Calculated properties

Crystal, Symmetry, System, Functional, Result
EuGe2-type BaSi2, -, -, DFT (r2SCAN), electronic density of states near the Fermi level (within about 0.2 eV) 0.340 states/eV per atom
Cu, Fm-3m, "(111) surface, 8.4 Å film", rSCAN, electronic density of states near the Fermi level (within about 0.2 eV) 0.318 states/eV per atom
W2Mo2Se7Te, Pm, -, PBE+D3(BJ), average volume per atom 20.3 Å^3/atom
ZrTe2, P-3m1, "sheet, 3 layers", PBE+D3(BJ), electronic density of states near the Fermi level (within about 0.2 eV) 0.330 states/eV per atom